Task: estimate the r2SCAN result for YbMg (space group Pm-3m).
Answer: real part ε1 of the complex permittivity for 633 nm light -7.8 and imaginary permittivity ε″ at 633 nm 10

Task: estimate the r2SCAN result for MnNi8 (space group I4/mmm).
Answer: Fermi-level density of states 0.82 per eV per atom

Task: estimate the r2SCAN result for Ti6VTe2 (space group P-62m).
Answer: optical absorption per unit volume of a small spherical particle in water between 400 and 700 nm 13 μm²/μm³ and optical absorption per unit volume of a small spherical particle in water between 700 and 1350 nm 4.4 μm²/μm³

Task: estimate the r2SCAN result for TiRh2Cu (space group Pmmn).
Answer: ρ × λ (worst axis) 11.4 ×10⁻¹⁶ Ω m²

Task: estimate the r2SCAN result for VNi6Sn (space group P4/mmm).
Answer: single-crystal elastic constant C11 301 GPa, single-crystal elastic constant C12 160 GPa, single-crystal elastic constant C13 166 GPa, single-crystal elastic constant C33 284 GPa, single-crystal elastic constant C44 113 GPa and single-crystal elastic constant C66 129 GPa

Task: estimate the r2SCAN result for NbCoRhPt (space group Pmmm) (remark: metallic, and in good metals electrons carry most of the heat).
Answer: B/G 1.87, longitudinal sound velocity vL 5.65 km/s, transverse elastic wave velocity vt 3.15 km/s, mean sound speed 3.51 km/s, Debye temperature (ΘD) 432 K and minimum phonon thermal conductivity 1.1 W/mK

Task: estimate the r2SCAN result for Ca5RhAg4 (space group P4/mmm).
Answer: bandwidth of hyperbolic dispersion 0.00 eV and mean interband ε″ (800–2500 nm) 21

Q: What does r2SCAN give for SrAmO4 (space group Pbcm)?
A: The modulus of the Am atomic spin moment with SO coupling is 2.64 Bohr magnetons, the modulus of the O atomic spin moment with SO coupling is 0.11 Bohr magnetons and the net spin magnetic moment including spin–orbit interaction is 2.85 μB per formula unit.

Q: What does r2SCAN+rVV10 give for RbSH (space group P21/m)?
A: The electric field gradient Vzz at Rb is 0.93 ×10²¹ V/m², the Rb quadrupolar asymmetry parameter ηQ is 0.24, the magnitude of the Rb quadrupole coupling constant is 3.01 MHz, the highest NQR transition frequency for Rb is 1.52 MHz, the electric field gradient Vzz at H is 2.29 ×10²¹ V/m² and the H quadrupolar asymmetry parameter ηQ is 0.01.

Task: estimate the r2SCAN+U result for NiGa2TeO6 (space group C2/c).
Answer: electron effective mass 2.40 m_e

Q: What does r2SCAN give for Ta3W (space group Pm-3n)?
A: The ΔEf is 0.02 eV/atom.

Q: What does r2SCAN+rVV10 shifted to the HSE06 gap give for C5H12GaN (space group P21/c)?
A: The principal refractive index at 589 nm (8° from a) is 1.64, the refractive index along the b axis at 589 nm is 1.66 and the refractive index at 589 nm approximately along c* is 1.66.

Q: What does r2SCAN+U+rVV10 give for FeHfCl6 (space group C2/c)?
A: The mean Bader atomic volume of iron is 10.8 Å³, the mean Bader atomic volume of hafnium is 11.4 Å³ and the mean Bader atomic volume of chlorine is 29.3 Å³.

Task: estimate the r2SCAN result for Sc2Pd3Zn (space group P-3m1).
Answer: ε″ (interband, 0.5 eV) 112, ε″ (interband, 0.75 eV) 37, ε″ (interband, 1 eV) 19, ε″ (interband, 1.25 eV) 14, ε″ (interband, 1.5 eV) 8.3 and ε″ (interband, 2 eV) 5.4

Q: What does HSE06 give for LaAl3(BO3)4 (space group R32)?
A: The calculated bandgap energy is 7.10 eV.

Q: What does r2SCAN give for PaP (space group Fm-3m)?
A: The closest Pa–P contact distance is 2.81 Å.

Q: What does r2SCAN give for Ti2Pd3Pt (space group Cmmm)?
A: The 3d-projected local density of states at the Fermi level per eV per titanium atom is 0.86, the 4d-projected local density of states at the Fermi level per eV per palladium atom is 0.17 and the 5d-projected local density of states at the Fermi level per eV per platinum atom is 0.18.

Q: What does r2SCAN+U give for FeP4O12 (space group Pnma)?
A: The hole effective mass along a is 6.2 m_e, the hole effective mass along the c axis is 20 m_e and the hole eff. mass (b direction) is 21 m_e.

Task: estimate the r2SCAN+rVV10 result for La3SiTe2 (space group Immm).
Answer: ΔEf -1.56 eV/atom

Q: What does r2SCAN give for ZrNb (space group P4/nmm)?
A: The bulk modulus is 117 GPa.

Q: What does r2SCAN give for VIr5 (space group Cmmm)?
A: The closest V–Ir contact distance is 2.65 Å and the first-neighbor distance r(Ir–Ir) is 2.66 Å.

Task: estimate the r2SCAN shifted to the HSE06 gap + spin-orbit coupling result for CsPaN2 (space group R-3m).
Answer: calculated absorption edge offset above Eg 0.67 eV, direct optical absorption onset E_onset at 10 μm⁻¹ 3.38 eV, absorption coefficient at 589 nm from direct transitions 0.13 per μm and η_max of an ideal 0.5 μm thick solar cell (direct transitions only) 9.9 %

Q: What does r2SCAN give for Sr3Au4In4 (space group Immm)?
A: The ωp is 3.84 eV, the root-mean-square Fermi velocity is 6.34 ×10⁵ m/s, the figure of merit ρ0λ is 22.9 ×10⁻¹⁶ Ω m², the minimum plasma frequency is 3.51 eV, the plasma frequency along the direction where it is highest is 4.12 eV and the ρ0λ along the best axis is 20.2 ×10⁻¹⁶ Ω m².

Task: estimate the r2SCAN result for Ti4Fe2In5 (space group P2/m).
Answer: ΔEf -0.22 eV/atom